Relaxed structures from a DFT study of interstitial H in amorphous SnO2

They can include metastable forms and reference structures, such as a clean host or a free molecule. Learned potentials proposed many of the starting structures, and made any amorphous part.

A periodic cell (1 H, 104 O and 52 Sn atoms, charge +1), relaxed in r2SCAN:
157
Lattice="12.7492 0 0 0 12.7492 0 0 0 12.7492" pbc="T T T"
O 9.752 5.94 0.12
O 1.784 7.812 0.156
Sn 3.975 4.025 0.359
O 5.798 7.606 0.433
O 6.652 1.034 0.517
Sn 1.109 1.33 0.454
Sn 10.205 2.025 0.541
Sn 8.803 7.725 0.524
O 5.939 4.625 0.575
O 3.137 2.252 0.747
O 0.014 6.009 0.727
O 8.578 3.27 0.765
Sn 12.237 10.041 0.782
O 1.571 10.387 0.914
O 11.884 0.909 1.242
O 6.377 11.364 1.205
O 0.649 3.147 1.364
Sn 1.887 6.249 1.52
O 7.809 9.22 1.532
O 3.792 9.344 1.52
Sn 5.805 9.376 1.616
O 9.3 0.67 1.735
O 3.806 5.563 1.714
O 7.816 6.317 1.741
O 10.641 10.825 1.798
O 10.135 8.196 1.906
O 2.015 0.39 1.965
Sn 9.256 4.895 2.001
Sn 5.811 6.096 1.989
O 10.747 3.448 2.051
Sn 7.336 0.108 2.235
Sn 3.9 1.358 2.36
O 5.252 2.791 2.415
O 0.092 9.231 2.597
Sn 10.886 12.556 2.714
Sn 2.179 9.53 2.751
Sn 9.241 9.644 2.948
O 5.273 0.091 3.04
Sn 12.446 3.539 3.087
O 0.741 5.231 3.138
O 2.158 7.465 3.058
O 5.623 7.775 3.072
O 8.264 3.738 3.357
O 8.559 11.607 3.418
O 6.029 10.214 3.467
O 3.011 11.39 3.55
O 9.929 5.688 3.73
O 12.575 11.694 3.709
O 5.69 5.094 3.815
Sn 1.479 0.06 3.905
O 7.455 1.271 3.893
O 0.124 1.692 4.018
Sn 6.457 3.141 3.992
O 2.942 1.537 4.101
O 10.363 0.53 4.506
O 8.238 8.778 4.526
Sn 12.414 9.639 4.533
Sn 4.856 11.464 4.486
O 10.443 9.932 4.589
O 11.422 3.65 4.798
O 2.799 4.749 4.776
Sn 1.421 6.219 4.785
Sn 6.254 8.662 4.826
O 1.722 9.615 4.758
O 12.68 7.621 5.034
Sn 9.382 4.305 5.056
Sn 8.47 0.137 5.263
Sn 4.447 5.652 5.347
O 5.186 2.446 5.516
O 4.584 9.691 5.485
Sn 11.591 1.779 5.649
O 3.046 7.177 5.598
O 6.814 11.622 5.596
O 7.359 3.926 5.705
O 1.712 0.194 5.914
Sn 3.436 1.494 6.042
O 9.593 2.337 6.039
O 5.739 7.079 5.968
O 4.462 12.514 6.186
Sn 9.121 9.486 6.3
Sn 2.919 9.021 6.412
O 10.307 7.847 6.518
O 0.452 5.705 6.648
O 12.431 9.898 6.557
O 9.397 11.477 6.749
O 11.97 0.099 6.846
O 7.439 1.166 6.754
O 7.09 9.133 6.753
O 4.79 4.634 7.044
O 9.884 4.941 6.974
Sn 12.431 7.748 7.038
O 2.553 2.732 7.203
Sn 6.299 3.016 7.178
Sn 0.935 11.643 7.34
Sn 6.21 12.457 7.35
O 11.805 2.798 7.407
O 2.596 10.655 7.433
O 1.548 8.108 7.665
O 7.505 6.34 7.864
Sn 9.743 2.955 7.967
Sn 6.092 7.801 7.955
O 4.135 8.263 8.041
O 5.237 1.354 8.139
Sn 12.323 4.65 8.134
Sn 9.524 6.763 8.055
Sn 10.766 12.153 8.3
O 7.871 3.494 8.419
Sn 3.334 4.062 8.481
O 11.555 6.594 8.482
O 9.124 8.884 8.492
O 9.578 1.045 8.68
O 1.606 0.058 8.927
O 12.387 11.033 8.887
O 7.205 11.819 8.925
O 1.06 3.759 9.098
O 5.483 3.713 9.181
O 3.02 5.745 9.312
O 10.723 3.967 9.401
Sn 2.668 7.659 9.357
Sn 7.132 5.072 9.538
O 6.354 9.178 9.524
Sn 1.229 1.823 9.812
O 9.696 11.383 9.809
O 12.078 0.768 9.906
O 3.162 2.521 9.861
O 9.032 6.133 9.9
O 5.91 6.612 9.921
Sn 8.165 10.002 9.888
Sn 5.018 1.786 10.127
O 0.882 7.745 10.124
Sn 8.511 0.309 10.306
H 11.412 1.105 10.546
Sn 0.681 11.623 10.6
O 7.021 1.611 10.675
O 2.093 10.232 10.749
O 4.642 0.025 10.976
O 12.06 5.572 11.021
O 3.797 8.091 11.016
Sn 10.038 4.893 11.128
O 7.966 4.221 11.153
Sn 5.831 8.175 11.244
O 7.725 11.449 11.386
O 9.746 1.2 11.546
O 7.97 8.494 11.521
O 1.674 0.356 11.554
O 0.741 2.6 11.604
O 5.067 2.985 11.751
Sn 0.081 7.292 11.812
O 5.129 10.027 12.148
O 12.166 11.399 12.096
Sn 5.956 11.968 12.13
O 11.043 3.51 12.196
O 11.525 8.622 12.337
Sn 2.942 9.46 12.344
Sn 6.971 2.941 12.427
Sn 0.19 4.289 12.408
O 2.218 4.912 12.577

A periodic cell (1 H, 104 O and 52 Sn atoms, charge +1), relaxed in HSE06:
157
Lattice="12.7492 0 0 0 12.7492 0 0 0 12.7492" pbc="T T T"
O 9.712 5.931 0.118
O 1.828 7.793 0.145
Sn 3.983 4.012 0.372
O 5.777 7.606 0.429
O 6.675 1.029 0.501
Sn 1.125 1.355 0.484
Sn 10.208 2.027 0.546
Sn 8.745 7.709 0.524
O 5.931 4.604 0.595
O 0.048 6.018 0.732
O 3.149 2.257 0.788
O 8.583 3.266 0.753
Sn 12.227 10.052 0.792
O 1.549 10.362 0.925
O 6.393 11.361 1.193
O 11.887 0.933 1.26
O 0.638 3.155 1.383
Sn 1.91 6.246 1.521
O 7.773 9.198 1.549
O 3.774 9.378 1.513
Sn 5.78 9.374 1.613
O 3.815 5.551 1.724
O 7.794 6.298 1.735
O 9.312 0.678 1.75
O 10.106 8.232 1.842
O 10.646 10.842 1.824
O 2.003 0.417 2.002
O 10.754 3.48 2.028
Sn 9.237 4.884 2.001
Sn 5.798 6.091 1.994
Sn 7.333 0.111 2.21
Sn 3.893 1.359 2.395
O 5.251 2.772 2.443
O 0.076 9.264 2.617
Sn 2.158 9.532 2.75
Sn 10.904 12.574 2.717
Sn 9.231 9.646 2.928
O 5.243 0.062 3.021
O 2.143 7.474 3.042
Sn 12.434 3.554 3.092
O 5.613 7.769 3.065
O 0.757 5.221 3.153
O 8.263 3.72 3.356
O 8.522 11.595 3.401
O 5.97 10.201 3.462
O 2.977 11.394 3.583
O 9.884 5.684 3.723
O 12.562 11.715 3.739
O 5.684 5.089 3.819
Sn 1.463 0.071 3.934
O 7.431 1.255 3.865
O 0.105 1.705 4.037
Sn 6.46 3.139 3.991
O 2.934 1.54 4.123
O 10.332 0.524 4.507
O 8.207 8.796 4.5
Sn 4.828 11.462 4.488
Sn 12.405 9.63 4.552
O 10.431 9.885 4.572
O 11.393 3.65 4.776
O 2.809 4.766 4.795
Sn 1.431 6.221 4.788
Sn 6.229 8.665 4.816
O 1.709 9.598 4.753
O 12.689 7.609 5.038
Sn 9.371 4.309 5.056
Sn 8.434 0.092 5.204
Sn 4.454 5.655 5.353
O 5.212 2.424 5.52
O 4.571 9.697 5.498
Sn 11.557 1.79 5.641
O 3.052 7.188 5.581
O 6.785 11.615 5.581
O 7.362 3.919 5.692
O 1.716 0.212 5.936
Sn 3.453 1.497 6.042
O 9.597 2.372 6.045
O 5.735 7.084 5.961
O 4.47 12.523 6.195
Sn 9.107 9.436 6.269
Sn 2.901 9.022 6.407
O 10.291 7.828 6.524
O 0.455 5.695 6.643
O 12.403 9.858 6.571
O 7.476 1.139 6.711
O 7.091 9.112 6.733
O 9.382 11.425 6.701
O 11.95 0.109 6.834
O 4.823 4.614 7.028
O 9.85 4.947 6.967
Sn 12.437 7.736 7.031
O 2.612 2.741 7.205
Sn 6.324 3.013 7.164
Sn 6.23 12.466 7.33
O 11.799 2.823 7.381
O 2.55 10.65 7.416
Sn 0.938 11.7 7.383
O 1.556 8.086 7.658
O 7.499 6.349 7.883
Sn 6.095 7.805 7.948
Sn 9.755 2.965 7.966
O 4.139 8.252 8.027
O 5.306 1.37 8.142
Sn 12.35 4.639 8.131
Sn 9.527 6.746 8.052
Sn 10.701 12.095 8.207
O 7.877 3.493 8.409
Sn 3.396 4.042 8.482
O 11.561 6.576 8.455
O 9.102 8.871 8.486
O 9.619 1.037 8.68
O 12.359 11.108 8.881
O 7.213 11.813 8.891
O 1.608 0.079 8.966
O 1.069 3.739 9.091
O 5.5 3.721 9.185
O 3.052 5.725 9.274
Sn 2.688 7.625 9.334
O 10.732 3.983 9.389
Sn 7.139 5.076 9.538
O 6.352 9.168 9.518
O 3.2 2.506 9.845
O 9.681 11.372 9.765
Sn 1.259 1.844 9.859
O 9.043 6.113 9.889
O 5.925 6.615 9.934
Sn 8.148 10.005 9.857
O 12.156 0.822 9.994
Sn 5.058 1.787 10.127
O 0.925 7.688 10.126
Sn 8.543 0.307 10.305
H 11.47 1.151 10.605
Sn 0.632 11.681 10.633
O 7.054 1.61 10.669
O 2.018 10.269 10.799
O 4.689 0.033 10.969
O 3.795 8.141 10.977
O 7.968 4.22 11.145
Sn 10.049 4.895 11.131
O 12.057 5.581 11.061
Sn 5.821 8.18 11.242
O 7.723 11.448 11.348
O 7.945 8.492 11.528
O 1.673 0.369 11.604
O 9.751 1.18 11.568
O 0.824 2.646 11.644
O 5.079 2.971 11.761
Sn 0.124 7.292 11.817
O 12.139 11.419 12.127
Sn 5.973 11.953 12.124
O 11.055 3.496 12.18
O 5.128 10.029 12.152
O 11.6 8.636 12.329
Sn 2.922 9.469 12.336
Sn 6.981 2.939 12.417
Sn 0.187 4.298 12.434
O 2.235 4.904 12.61

A periodic cell (1 H, 104 O and 52 Sn atoms, charge -1), relaxed in r2SCAN:
157
Lattice="12.7492 0 0 0 12.7492 0 0 0 12.7492" pbc="T T T"
O 9.73 5.993 0.022
Sn 4.007 4.083 0.234
O 1.801 7.742 0.168
Sn 1.102 1.356 0.393
O 5.811 7.631 0.379
O 6.554 1.059 0.469
Sn 10.158 2.128 0.502
O 5.952 4.664 0.492
Sn 8.767 7.755 0.47
O 3.161 2.335 0.693
O 8.53 3.379 0.751
O 12.74 5.98 0.754
Sn 12.253 10.067 0.918
O 1.556 10.278 1.008
O 11.825 1.014 1.098
O 6.325 11.382 1.141
O 0.654 3.162 1.334
O 3.784 9.313 1.54
O 7.798 9.262 1.473
Sn 1.871 6.179 1.587
Sn 5.793 9.385 1.574
O 9.265 0.734 1.692
O 3.812 5.56 1.659
O 7.808 6.367 1.704
O 10.542 10.86 1.687
O 2.086 0.393 1.84
O 10.122 8.203 1.837
Sn 5.804 6.083 1.928
O 10.747 3.531 1.981
Sn 9.221 4.939 1.951
Sn 7.298 0.108 2.184
Sn 3.911 1.415 2.287
O 5.284 2.805 2.389
Sn 10.888 12.607 2.583
O 0.033 9.134 2.728
Sn 2.128 9.447 2.827
Sn 9.258 9.677 2.872
O 5.213 0.078 2.986
O 5.617 7.76 3.017
Sn 12.433 3.538 3.05
O 2.182 7.416 3.09
O 0.74 5.199 3.18
O 12.607 11.766 3.213
O 8.264 3.694 3.306
O 5.956 10.212 3.416
O 8.512 11.606 3.358
O 2.923 11.296 3.557
O 9.878 5.691 3.692
Sn 1.443 0.037 3.754
O 5.756 5.102 3.761
O 7.427 1.252 3.857
O 2.918 1.498 4.015
O 0.127 1.708 3.97
Sn 6.445 3.123 3.969
O 10.39 0.477 4.426
O 8.158 8.85 4.395
Sn 4.787 11.449 4.445
O 10.507 9.82 4.52
O 2.904 4.746 4.553
O 11.38 3.601 4.749
Sn 6.2 8.658 4.772
Sn 12.365 9.077 4.76
O 1.661 9.425 4.824
Sn 1.449 6.086 4.937
Sn 9.362 4.233 4.952
Sn 8.452 0.13 5.227
Sn 4.489 5.634 5.28
O 12.611 7.197 5.282
O 4.522 9.643 5.436
O 5.144 2.427 5.474
O 6.671 11.655 5.513
Sn 11.578 1.697 5.595
O 7.309 3.914 5.674
O 3.074 7.093 5.676
O 1.628 0.117 5.764
O 5.775 7.054 5.921
Sn 3.389 1.463 5.96
O 9.566 2.255 5.969
Sn 9.037 9.58 6.109
O 4.344 12.47 6.155
Sn 2.894 8.95 6.446
O 10.018 7.937 6.49
O 9.208 11.504 6.542
O 12.502 10.011 6.579
O 7.386 1.176 6.731
O 7.074 9.147 6.721
O 9.915 4.859 6.816
O 1.184 5.102 6.833
O 11.927 0.094 6.95
O 4.553 4.566 6.977
O 2.281 2.547 7.053
Sn 6.232 3.029 7.172
O 11.779 2.753 7.331
Sn 0.956 11.644 7.254
Sn 6.138 12.478 7.279
O 2.585 10.595 7.451
O 7.534 6.329 7.783
Sn 9.607 6.6 7.843
O 1.572 8.034 7.758
Sn 9.747 2.953 7.881
Sn 6.133 7.795 7.916
O 5.123 1.359 8.035
Sn 12.329 4.613 7.989
O 4.178 8.21 8.04
Sn 2.764 4.191 8.075
O 11.629 6.464 8.226
O 7.928 3.529 8.302
Sn 12.431 8.532 8.344
O 9.608 1.131 8.728
O 9.149 9.087 8.668
O 1.678 0.038 8.844
Sn 11.092 12.483 8.755
H 10.099 9.211 8.884
O 7.171 11.867 8.87
O 12.493 10.961 9.004
O 0.923 3.706 9.115
O 5.624 3.748 9.068
O 10.708 3.996 9.306
Sn 7.161 5.073 9.449
O 3.028 5.633 9.356
Sn 2.743 7.542 9.367
O 6.346 9.222 9.482
O 3.1 2.654 9.628
Sn 1.255 1.783 9.78
O 9.097 6.192 9.763
O 5.973 6.657 9.858
O 9.685 11.546 9.879
Sn 4.897 1.921 9.993
Sn 8.052 10.18 9.951
O 12.216 0.708 10.085
Sn 8.393 0.413 10.209
O 0.888 7.82 10.155
O 6.875 1.658 10.464
Sn 0.788 11.667 10.681
O 2.152 10.243 10.828
O 4.583 0.119 10.87
Sn 10.062 4.941 11.024
O 12.085 5.635 11.004
O 3.799 8.036 11.03
O 8.016 4.268 11.066
Sn 5.831 8.199 11.196
O 7.619 11.582 11.375
O 1.825 0.414 11.527
O 7.943 8.58 11.491
O 0.815 2.631 11.572
O 9.079 1.531 11.691
O 5.108 3.043 11.652
Sn 0.08 7.309 11.889
O 11.044 3.527 12.094
O 5.08 10.051 12.104
Sn 5.815 12.049 12.1
Sn 7.086 2.851 12.239
O 12.336 11.467 12.247
O 11.596 8.721 12.338
Sn 0.196 4.297 12.361
Sn 2.943 9.403 12.403
O 2.2 4.946 12.55

A periodic cell (1 H, 104 O and 52 Sn atoms, charge -1), relaxed in HSE06:
157
Lattice="12.7492 0 0 0 12.7492 0 0 0 12.7492" pbc="T T T"
O 9.689 5.977 0.021
O 1.85 7.715 0.158
Sn 4.015 4.061 0.263
Sn 1.092 1.362 0.408
O 5.796 7.638 0.38
O 6.573 1.046 0.456
Sn 10.156 2.128 0.504
O 5.935 4.657 0.52
Sn 8.718 7.732 0.47
O 3.167 2.322 0.715
O 8.523 3.365 0.748
O 0.024 5.981 0.757
Sn 12.262 10.071 0.908
O 1.556 10.251 1
O 11.816 1.018 1.1
O 6.337 11.375 1.129
O 0.631 3.156 1.347
O 7.779 9.241 1.488
O 3.784 9.338 1.531
Sn 1.886 6.168 1.594
Sn 5.785 9.38 1.579
O 9.268 0.729 1.688
O 3.81 5.544 1.677
O 7.787 6.346 1.699
O 10.564 10.861 1.704
O 10.102 8.218 1.778
O 2.054 0.415 1.865
Sn 5.788 6.079 1.94
O 10.74 3.542 1.973
Sn 9.193 4.919 1.951
Sn 7.296 0.103 2.16
Sn 3.894 1.401 2.306
O 5.265 2.782 2.413
Sn 10.881 12.614 2.584
O 0.039 9.183 2.739
Sn 2.128 9.451 2.818
Sn 9.262 9.665 2.849
O 5.183 0.051 2.963
O 5.613 7.755 3.017
Sn 12.417 3.55 3.058
O 2.17 7.427 3.068
O 0.75 5.188 3.193
O 8.244 3.677 3.31
O 8.499 11.591 3.328
O 12.585 11.806 3.251
O 5.915 10.2 3.415
O 2.899 11.306 3.567
O 9.826 5.679 3.683
Sn 1.423 0.053 3.778
O 7.403 1.228 3.829
O 5.736 5.091 3.767
O 2.906 1.499 4.024
O 0.112 1.731 4
Sn 6.431 3.112 3.972
O 10.353 0.494 4.417
O 8.138 8.856 4.368
Sn 4.765 11.445 4.445
O 10.502 9.755 4.498
O 2.904 4.772 4.569
O 11.347 3.607 4.727
Sn 6.188 8.66 4.768
Sn 12.391 9.104 4.761
O 1.688 9.407 4.812
Sn 9.339 4.229 4.949
Sn 1.455 6.098 4.945
Sn 8.42 0.079 5.177
Sn 4.49 5.641 5.289
O 12.635 7.223 5.268
O 4.525 9.649 5.449
O 5.147 2.41 5.481
O 6.64 11.646 5.496
Sn 11.536 1.715 5.59
O 7.289 3.905 5.666
O 3.078 7.104 5.673
O 1.635 0.115 5.776
O 5.775 7.059 5.917
Sn 3.392 1.455 5.952
O 9.562 2.3 5.971
Sn 9.034 9.552 6.062
O 4.356 12.482 6.156
Sn 2.896 8.958 6.448
O 10.004 7.945 6.537
O 12.522 10.062 6.542
O 9.181 11.463 6.468
O 7.41 1.156 6.678
O 7.089 9.127 6.706
O 9.863 4.872 6.804
O 1.194 5.096 6.846
O 11.913 0.137 6.962
O 4.555 4.551 6.965
O 2.32 2.542 7.055
Sn 6.229 3.035 7.168
O 11.762 2.793 7.305
Sn 0.943 11.653 7.261
Sn 6.158 12.493 7.256
O 2.567 10.6 7.437
O 7.534 6.342 7.806
O 1.601 8.038 7.769
Sn 9.741 2.986 7.872
Sn 9.612 6.583 7.853
Sn 6.147 7.803 7.914
O 5.184 1.367 8.046
Sn 12.353 4.595 8.008
O 4.198 8.202 8.035
Sn 2.773 4.179 8.066
O 11.629 6.421 8.21
O 7.918 3.538 8.29
Sn 12.448 8.495 8.36
O 9.618 1.173 8.736
O 9.169 9.081 8.741
O 7.174 11.877 8.846
Sn 11.117 12.55 8.782
O 1.661 0.042 8.864
H 10.111 9.246 8.925
O 12.479 11.022 9.007
O 0.944 3.678 9.109
O 5.633 3.754 9.066
O 10.71 4.002 9.306
O 3.055 5.619 9.329
Sn 2.775 7.519 9.355
Sn 7.16 5.075 9.452
O 6.366 9.218 9.48
O 3.121 2.634 9.621
Sn 1.283 1.78 9.816
O 9.105 6.169 9.759
O 9.681 11.589 9.847
O 5.994 6.665 9.87
Sn 8.047 10.207 9.926
Sn 4.921 1.932 9.996
O 12.231 0.755 10.107
Sn 8.403 0.428 10.199
O 0.936 7.755 10.157
O 6.892 1.665 10.46
Sn 0.784 11.673 10.685
O 4.614 0.142 10.887
O 2.13 10.248 10.856
Sn 10.066 4.937 11.03
O 12.085 5.63 11.041
O 3.816 8.062 11.002
O 8.017 4.258 11.058
Sn 5.842 8.206 11.197
O 7.616 11.589 11.343
O 1.805 0.418 11.546
O 7.924 8.578 11.512
O 0.835 2.644 11.595
O 9.081 1.52 11.699
O 5.124 3.04 11.665
Sn 0.131 7.295 11.892
O 11.044 3.525 12.099
O 5.079 10.056 12.096
Sn 5.826 12.036 12.095
Sn 7.099 2.835 12.226
O 12.338 11.468 12.245
O 11.676 8.716 12.335
Sn 0.194 4.293 12.385
Sn 2.95 9.392 12.397
O 2.211 4.916 12.584

A periodic cell (104 O and 52 Sn atoms), relaxed in r2SCAN:
156
Lattice="12.7492 0 0 0 12.7492 0 0 0 12.7492" pbc="T T T"
O 9.779 5.992 0.074
O 1.828 7.713 0.091
Sn 4.056 4.088 0.213
Sn 1.131 1.344 0.395
O 5.821 7.627 0.398
O 6.598 1.027 0.453
Sn 10.183 2.12 0.517
O 5.974 4.685 0.494
Sn 8.804 7.75 0.508
O 3.212 2.34 0.69
O 0.025 5.967 0.728
O 8.543 3.355 0.793
Sn 12.19 10.003 0.965
O 1.506 10.213 1.033
O 11.854 1.01 1.108
O 6.379 11.367 1.143
O 0.688 3.152 1.308
O 7.812 9.232 1.516
Sn 1.903 6.178 1.553
O 3.778 9.331 1.565
Sn 5.8 9.382 1.591
O 9.297 0.741 1.73
O 3.823 5.541 1.672
O 7.842 6.351 1.74
O 10.531 10.877 1.741
O 2.134 0.398 1.844
Sn 5.824 6.077 1.946
O 10.168 8.249 1.858
O 10.78 3.523 2
Sn 9.251 4.923 2.005
Sn 7.314 0.117 2.191
Sn 3.965 1.439 2.293
O 5.383 2.782 2.417
Sn 10.922 12.622 2.62
O 12.745 9.088 2.765
Sn 2.086 9.444 2.862
Sn 9.258 9.685 2.926
O 5.223 0.055 2.982
Sn 12.476 3.532 3.036
O 5.631 7.753 3.032
O 0.817 5.17 3.138
O 2.176 7.418 3.069
O 12.636 11.771 3.224
O 8.369 3.713 3.411
O 5.961 10.206 3.435
O 8.52 11.619 3.393
O 2.908 11.26 3.602
Sn 1.475 0.044 3.749
O 9.948 5.734 3.721
O 5.771 5.088 3.784
O 7.449 1.246 3.879
O 2.963 1.496 4.024
O 0.14 1.703 3.967
Sn 6.538 3.142 4.004
O 8.171 8.895 4.447
O 10.406 0.504 4.483
Sn 4.795 11.447 4.454
O 2.916 4.659 4.633
O 10.528 9.85 4.564
O 11.489 3.666 4.779
Sn 6.219 8.647 4.789
Sn 12.28 8.917 4.776
Sn 1.471 6.021 4.912
O 1.565 9.4 4.88
Sn 9.471 4.344 5.065
Sn 8.461 0.063 5.22
Sn 4.513 5.58 5.323
O 12.596 7.057 5.271
O 4.513 9.636 5.437
O 5.21 2.481 5.51
O 6.687 11.644 5.531
Sn 11.599 1.755 5.601
O 3.088 7.06 5.614
O 7.357 3.988 5.736
O 1.668 0.115 5.759
O 5.777 7.036 5.94
Sn 3.459 1.51 5.961
O 9.62 2.396 6.008
Sn 9.063 9.535 6.229
O 4.364 12.48 6.166
O 9.98 7.803 6.295
Sn 2.913 8.892 6.406
O 9.259 11.491 6.596
O 7.452 1.167 6.733
O 7.045 9.148 6.729
O 12.369 9.764 6.7
O 1.122 5.12 6.859
O 11.978 12.706 6.939
O 10.181 4.984 6.973
O 2.285 2.523 7.057
O 4.505 4.583 7.059
Sn 6.327 3.017 7.21
Sn 1.021 11.681 7.241
Sn 6.184 12.474 7.297
O 11.841 2.69 7.383
O 2.5 10.476 7.49
O 1.64 7.913 7.727
O 7.577 6.341 7.821
Sn 6.148 7.776 7.925
O 5.169 1.356 8.041
Sn 9.834 2.917 7.963
Sn 12.251 4.716 7.975
Sn 9.606 6.857 7.963
O 4.189 8.187 8.032
Sn 2.714 4.175 8.105
O 8.031 3.553 8.325
Sn 12.643 8.619 8.345
O 11.648 6.835 8.397
O 9.249 8.972 8.508
O 9.664 1.065 8.748
Sn 11.043 12.295 8.66
O 7.241 11.814 8.839
O 1.683 12.725 8.848
O 0.875 3.688 9.085
O 5.708 3.726 9.075
O 12.492 10.664 9.059
O 10.798 4.037 9.346
O 2.92 5.614 9.424
Sn 2.793 7.533 9.384
Sn 7.221 5.079 9.473
O 6.385 9.184 9.492
O 3.096 2.615 9.637
Sn 1.231 1.741 9.755
O 9.128 6.203 9.822
O 5.976 6.624 9.886
Sn 8.186 10.027 9.858
O 9.726 11.443 9.879
O 12.212 0.481 10.008
Sn 4.92 1.9 10.005
O 0.852 7.988 10.116
Sn 8.421 0.326 10.218
O 6.917 1.605 10.441
Sn 0.733 11.602 10.739
O 4.62 0.101 10.894
O 2.191 10.274 10.864
O 12.143 5.642 10.976
O 3.82 8.052 11.027
O 8.077 4.241 11.08
Sn 10.089 4.962 11.074
Sn 5.872 8.184 11.214
O 7.661 11.47 11.318
O 1.788 0.38 11.517
O 0.758 2.578 11.54
O 7.996 8.524 11.496
O 5.176 3.036 11.644
O 9.099 1.494 11.701
Sn 0.083 7.313 11.871
O 11.065 3.538 12.113
O 5.106 10.024 12.128
Sn 5.884 11.994 12.076
Sn 7.158 2.791 12.216
Sn 0.244 4.283 12.331
O 11.565 8.685 12.328
O 12.288 11.404 12.292
Sn 2.959 9.411 12.433
O 2.24 4.923 12.518

A periodic cell (1 H, 104 O and 52 Sn atoms, charge +1), relaxed in r2SCAN:
157
Lattice="12.7492 0 0 0 12.7492 0 0 0 12.7492" pbc="T T T"
O 9.76 5.952 0.112
O 1.793 7.762 0.134
Sn 3.967 4.041 0.317
O 5.766 7.61 0.417
O 6.647 1.045 0.497
Sn 1.152 1.337 0.476
Sn 10.194 2.019 0.522
Sn 8.775 7.729 0.484
O 5.936 4.632 0.551
O 8.574 3.289 0.74
O 0.009 5.962 0.682
O 3.149 2.285 0.784
Sn 12.068 9.821 0.9
O 1.392 10.288 0.917
O 11.898 0.894 1.177
O 6.433 11.365 1.188
O 0.642 3.15 1.341
Sn 1.865 6.212 1.513
O 7.78 9.171 1.55
O 3.732 9.411 1.506
Sn 5.769 9.388 1.588
O 3.792 5.548 1.696
O 7.826 6.332 1.732
O 10.209 8.408 1.713
O 9.329 0.737 1.827
O 10.621 10.93 1.787
O 2.035 0.421 2.013
O 10.755 3.456 2.011
Sn 9.249 4.883 1.978
Sn 5.803 6.099 1.967
Sn 7.336 0.143 2.227
Sn 3.901 1.399 2.401
O 5.296 2.786 2.423
O 0.026 9.127 2.67
Sn 10.968 12.636 2.736
Sn 2.121 9.519 2.752
Sn 9.205 9.711 2.918
O 5.248 0.079 3.007
O 2.143 7.455 3.037
O 5.575 7.773 3.043
Sn 12.434 3.536 3.071
O 0.721 5.232 3.131
O 8.283 3.737 3.355
O 5.977 10.208 3.432
O 8.482 11.604 3.409
O 2.978 11.376 3.564
O 9.957 5.689 3.689
O 12.597 11.668 3.707
O 5.697 5.099 3.794
Sn 1.487 0.059 3.925
O 7.44 1.266 3.912
O 0.053 1.643 3.966
Sn 6.475 3.145 4.002
O 2.924 1.565 4.139
O 10.361 0.51 4.536
O 8.225 8.786 4.474
O 10.432 9.935 4.542
Sn 4.83 11.473 4.478
Sn 12.39 9.646 4.575
O 11.441 3.643 4.799
O 2.785 4.758 4.754
Sn 1.403 6.228 4.783
Sn 6.239 8.667 4.79
O 1.697 9.604 4.76
Sn 9.4 4.323 5.039
O 12.662 7.627 5.057
Sn 8.44 0.064 5.253
Sn 4.44 5.663 5.312
O 5.171 2.461 5.518
O 4.567 9.688 5.464
O 3.036 7.179 5.582
O 6.687 11.64 5.552
Sn 11.565 1.759 5.667
O 7.365 3.949 5.7
O 1.654 0.229 5.933
O 5.733 7.084 5.938
O 9.59 2.386 6.035
Sn 3.415 1.521 6.08
O 4.39 12.525 6.191
Sn 9.101 9.531 6.257
Sn 2.918 9.022 6.395
O 10.29 7.895 6.514
O 0.443 5.723 6.648
O 12.434 9.914 6.587
O 9.224 11.486 6.617
O 7.423 1.174 6.746
O 7.077 9.135 6.714
O 11.943 0.1 6.941
O 4.793 4.655 7.016
O 9.909 4.982 6.958
Sn 12.429 7.779 7.057
O 2.516 2.776 7.221
Sn 6.299 3.022 7.163
Sn 0.94 11.634 7.348
Sn 6.168 12.477 7.319
O 11.812 2.784 7.427
O 2.603 10.656 7.424
O 1.559 8.113 7.651
Sn 9.716 3.008 7.946
O 7.504 6.362 7.852
Sn 6.093 7.821 7.924
O 4.138 8.269 8.017
O 5.194 1.373 8.118
Sn 12.272 4.691 8.102
Sn 9.509 6.82 8.056
O 7.851 3.533 8.402
Sn 3.377 4.1 8.469
O 11.535 6.64 8.486
O 9.105 8.918 8.485
O 9.588 1.148 8.749
Sn 11.052 12.478 8.71
O 1.733 0.118 8.907
O 7.186 11.848 8.892
O 12.495 11.03 8.966
O 1.013 3.853 9.1
O 5.468 3.731 9.164
O 3.062 5.758 9.338
Sn 2.688 7.666 9.338
O 10.699 4.01 9.371
Sn 7.122 5.099 9.53
O 6.343 9.198 9.499
Sn 1.164 1.917 9.656
O 3.128 2.561 9.84
Sn 8.149 10.061 9.823
O 9.713 11.465 9.813
O 9.024 6.155 9.897
O 5.902 6.633 9.909
O 12.226 0.722 10.051
Sn 4.965 1.789 10.111
O 0.895 7.699 10.076
Sn 8.437 0.337 10.271
O 6.973 1.651 10.629
Sn 0.814 11.735 10.596
O 2.048 10.206 10.764
O 4.649 0.011 10.94
O 12.063 5.535 10.986
O 3.791 8.129 11.001
O 7.966 4.227 11.133
Sn 10.034 4.899 11.116
Sn 5.826 8.203 11.227
O 7.686 11.438 11.336
O 7.951 8.505 11.508
O 0.862 2.543 11.568
O 9.55 1.033 11.709
O 5.053 2.986 11.733
O 1.807 0.162 11.814
Sn 0.119 7.237 11.764
H 11.276 11.76 11.938
O 11.045 3.458 12.125
O 12.115 11.297 12.087
Sn 5.941 11.971 12.134
O 11.56 8.598 12.195
O 5.125 10.031 12.174
Sn 0.204 4.23 12.342
Sn 6.967 2.938 12.399
Sn 2.887 9.447 12.358
O 2.21 4.905 12.538
